First-principles data

Formula & Symmetry & Method & Result \\
\hline
tavorite LVPF & - & r2SCAN+U & volume expansion on Li insertion, relative to the empty host 7.7 %; average voltage for full Li extraction 3.82 V; average lithium binding energy 3.82 eV; energy above competing phases after complete Li removal -3 meV atom⁻¹; energy per unit mass of cathode active material vs. Li 596 Wh/kg \\
Li2Co(PO4)F & Pnma & r2SCAN+U & volume expansion on Li insertion, relative to the empty host 0.4 %; average voltage for full Li extraction 5.20 V; average lithium binding energy 5.20 eV; energy above competing phases after complete Li removal 233 meV atom⁻¹; energy per unit mass of cathode active material vs. Li 1491 Wh/kg \\
LiFePO$_4$ (lithium iron(II) phosphate) & Pnma, no. 62 & HSE & volume expansion on Li insertion, relative to the empty host 4.2 %; average voltage for full Li extraction 3.19 V; average lithium binding energy 3.19 eV; computed E$_g$ (Li fully extracted) 3.90 eV; energy above competing phases after complete Li removal 30 meV atom⁻¹; energy per unit mass of cathode active material vs. Li 542 Wh/kg \\
LiMn$_2$O$_4$ (lithium manganese(III,IV) oxide) & Imma, no. 74 & r2SCAN+U & volume expansion on Li insertion, relative to the empty host 7.3 %; average voltage for full Li extraction 3.89 V; average lithium binding energy 3.89 eV; energy above competing phases after complete Li removal 67 meV atom⁻¹; largest strain induced by complete lithium deinsertion 7.4 % \\
Mn$_2$CoZn$_2$LiO$_8$ & C222$_1$, no. 20 & r2SCAN+U & volume expansion on Li insertion, relative to the empty host 0.4 %; average voltage for full Li extraction 4.86 V; average lithium binding energy 4.86 eV; energy above competing phases after complete Li removal 69 meV atom⁻¹; largest strain induced by complete lithium deinsertion 0.6 % \\
Li10Fe6V(PO4)8 & P1 & r2SCAN+U & volume expansion on Li insertion, relative to the empty host 4.0 %; average voltage for full Li extraction 4.11 V; average lithium binding energy 4.11 eV; energy above competing phases after complete Li removal 174 meV atom⁻¹ \\